Simulation summary

[r2SCAN0] Al3 As2 Bi1 (P3m1), keeping the Al3As2Sb lattice: calculated band gap = 1.56 eV
[LDA] D019 YMg3 (remark: doubtful: it includes the strain energy of another functional's geometry): energy of formation = -0.08 eV/atom
[v2-sregTM] Sb1 Sc1 Se1 (P4/nmm), +1.5% strain applied along the [001] axis: density of states within about 0.2 eV of the Fermi level = 0.423 states/eV per atom
[r2SCAN] Li2BaTiO4 (I-42m), +0.75% uniaxial strain along [001]: static permittivity = 11.1